First-principles data

Task: estimate the PBE0-D3(BJ) result for the gas-phase reaction Ru(allyl)2(cod) → Ru(allyl)(cod) + allyl (cod: 1,5-cyclooctadiene).
Answer: shortest Ru-C distance to the leaving ligand in the reactant 2.168 Å, longest Ru-C distance to the leaving ligand in the reactant 2.249 Å, total Wiberg-Mayer bond order to the leaving ligand 1.20, Bader charge on the leaving ligand in the reactant -0.24 e and electronic dissociation energy to unrelaxed fragments 350 kJ/mol

Task: estimate the PBE0-D3(BJ) result for the gas-phase reaction Ru(C6H6)(C4H6) → Ru(C4H6) + C6H6 (C4H6: butadiene).
Answer: shortest Ru-C distance to the leaving ligand in the reactant 2.189 Å, longest Ru-C distance to the leaving ligand in the reactant 2.221 Å, total Wiberg-Mayer bond order to the leaving ligand 1.88, Bader charge on the leaving ligand in the reactant -0.19 e and electronic dissociation energy to unrelaxed fragments 335 kJ/mol

Task: estimate the PBE0-D3(BJ) result for the gas-phase reaction Ru(iPrCp)2 → Ru(iPrCp) + iPrCp.
Answer: shortest Ru-C distance to the leaving ligand in the reactant 2.168 Å, longest Ru-C distance to the leaving ligand in the reactant 2.180 Å, total Wiberg-Mayer bond order to the leaving ligand 1.72, Bader charge on the leaving ligand in the reactant -0.30 e and electronic dissociation energy to unrelaxed fragments 628 kJ/mol

Task: estimate the PBE0-D3(BJ) result for the gas-phase reaction Ru(C6H6)(chd) → Ru(C6H6) + chd (chd: 1,3-cyclohexadiene).
Answer: shortest Ru-C distance to the leaving ligand in the reactant 2.120 Å, longest Ru-C distance to the leaving ligand in the reactant 2.149 Å, total Wiberg-Mayer bond order to the leaving ligand 1.97, Bader charge on the leaving ligand in the reactant -0.41 e and electronic dissociation energy to unrelaxed fragments 541 kJ/mol